Computed values

Al3B3P4As2 (P3m1), neutral point defect Vac_As (4-fold site), 48-site supercell / HSE06 hybrid DFT (remark: doubtful: the step to a band edge, which was taken from another method's bands, may not hold here) / computed HOMO-LUMO gap 0.159 eV
Ti3ZrTe8, neutral point defect Zr_Ti in a sheet, 36-site supercell / DFT (PBEsol) / computed HOMO-LUMO gap 0.000 eV
Hf3S2SeTe3 (P31m), neutral Se-on-Te antisite, 27-atom cell / rev-vdW-DF2 / computed HOMO-LUMO gap 0.000 eV
ZnMoO4 (C2/m), F substituting for O (site 3 of 5), 1 in 16 / DD-PBE0 / computed HOMO-LUMO gap 2.940 eV / total spin moment ms of the cell 1 μB / maximum spin magnetic moment on a single atom 0.469 μB
MgSc2GeO6 (R3), Sb substituting for Ge, 25% Sb / CAM-B3LYP / computed HOMO-LUMO gap 4.214 eV / total spin moment ms of the cell 1 μB / maximum spin magnetic moment on a single atom 0.354 μB
InGaSb2 (Pm), S substituting for Sb (site 5 of 6), 1 in 12 / HSE06 hybrid DFT / computed HOMO-LUMO gap 0.000 eV
GaCr3Zn2Se8 (R-3m) / DFT (PBEsol) (remark: not the ground state) / computed HOMO-LUMO gap 0.000 eV
SrGeF6 (R-3), neutral point defect Vac_Ge, 32-site supercell / HSE06 hybrid DFT / computed HOMO-LUMO gap 3.577 eV / total spin moment ms of the cell 2 μB / maximum spin magnetic moment on a single atom 0.791 μB
CsTlCl2 (R3m), Cd substituting for Tl, 25% Cd / DD-r2SCANH / computed HOMO-LUMO gap 3.025 eV / total spin moment ms of the cell 1 μB / maximum spin magnetic moment on a single atom 0.343 μB
Sr2CaPbSe4 (P2/m), neutral Sr vacancy (site 2 of 2), 32-atom cell / DD-RSH-CAM / computed HOMO-LUMO gap 0.000 eV
HgZn3S3Se (P3m1), Al substituting for Zn (site 6 of 6), 1 in 18 / HSE06 hybrid DFT / computed HOMO-LUMO gap 0.000 eV
SrS2O6, point defect Cl_S in a sheet, with 25% chlorine / r2SCAN meta-GGA / computed HOMO-LUMO gap 1.699 eV
MgVO3 (Cmcm), Ga substituting for Mg, 1 in 6 / HISS / computed HOMO-LUMO gap 2.841 eV / total spin moment ms of the cell 7 μB / maximum spin magnetic moment on a single atom 1.535 μB
Ni4CeMg (F-43m), point defect Ca_Mg, site fraction 1/8 / HSE06 hybrid DFT (remark: doubtful: the moment doesn't fit the electron count, so bands are partly filled on this k-mesh) / computed HOMO-LUMO gap 0.000 eV / total spin moment ms of the cell 2.75 μB / maximum spin magnetic moment on a single atom 0.613 μB
Zn2SeMoO7 (P21), point defect N_O (site 6 of 7), site fraction 1/28 / RS-DDH / computed HOMO-LUMO gap 3.417 eV / total spin moment ms of the cell 1 μB / maximum spin magnetic moment on a single atom 0.650 μB
AuRb4ICl2 (P2/m), point defect Te_Cl (site 2 of 2), site fraction 1/8 / RS-DDH / computed HOMO-LUMO gap 2.713 eV / total spin moment ms of the cell 1 μB / maximum spin magnetic moment on a single atom 0.785 μB
MoOCl4 (I4), point defect N_O, site fraction 1/4 / HSE06+D3(BJ) (remark: doubtful: the cell's symmetry or starting geometry may have kept it from a lower structure) / computed HOMO-LUMO gap 0.000 eV
Cu2GaAlSe4 (I-42m), Bi substituting for Se, 1 in 16 / HSE06 hybrid DFT / computed HOMO-LUMO gap 0.000 eV
Al4NP3 (Amm2), point defect Ga_Al (next to 4 P), site fraction 1/24 / DFT-LDA / computed HOMO-LUMO gap 0.000 eV
Ti6Li2O13 (C2/m), point defect N_O (site 2 of 7), with 3.85% nitrogen / PBE0 / computed HOMO-LUMO gap 2.868 eV / total spin moment ms of the cell 1 μB / maximum spin magnetic moment on a single atom 0.583 μB
SrZnSbF (P4/nmm), neutral Zn interstitial, 32-atom cell / HSE06 hybrid DFT / computed HOMO-LUMO gap 0.000 eV / maximum spin magnetic moment on a single atom 0.000 μB
HfCrRuAl (F-43m), Mo substituting for Cr, 1 in 8 / r2SCAN meta-GGA (remark: doubtful: the moment doesn't fit the electron count, so bands are partly filled on this k-mesh) / computed HOMO-LUMO gap 0.000 eV
SnSb2Te4 (R-3m), point defect Pt_Sb, with 25% platinum / DFT-LDA / computed HOMO-LUMO gap 0.000 eV
Li3PS4 (Pmn21), neutral point defect P_S (site 1 of 3), 32-site supercell / HSE06 hybrid DFT / computed HOMO-LUMO gap 1.633 eV / total spin moment ms of the cell 1 μB / maximum spin magnetic moment on a single atom 0.376 μB
HgCd7S6Se2 (P3m1), point defect Br_Se (next to 4 Cd), site fraction 1/6 / DFT (PBEsol) / computed HOMO-LUMO gap 0.000 eV
NaBa2Ni3O6 (Fmmm) / HSE06 hybrid DFT / computed HOMO-LUMO gap 1.748 eV / maximum spin magnetic moment on a single atom 0.829 μB
SnGeSe2 (Cm) / HISS+SOC (remark: doubtful: the k-points may have missed a band edge, or a crossing of bands) / computed HOMO-LUMO gap 0.161 eV
BiInO4 (P2/c) / LAK / computed HOMO-LUMO gap 0.478 eV
Ru2PbO6 (P-31m), neutral point defect Pb_Ru, 27-site supercell / r2SCAN meta-GGA (remark: doubtful: the moment doesn't fit the electron count, so bands are partly filled on this k-mesh) / computed HOMO-LUMO gap 0.000 eV
BeH2O2 (P212121), As substituting for O (site 2 of 2), 1 in 16 / MS-B86bl / computed HOMO-LUMO gap 1.217 eV
Hg3Te2Cl2 (I213), point defect As_Te, site fraction 1/8 / DD-RSH-CAM / computed HOMO-LUMO gap 1.525 eV / total spin moment ms of the cell 1 μB / maximum spin magnetic moment on a single atom 0.332 μB
Fe3Al2Si3 (P-1), Sb substituting for Al (15-fold site), 1 in 8 / r2SCAN meta-GGA (remark: doubtful) / computed HOMO-LUMO gap 0.030 eV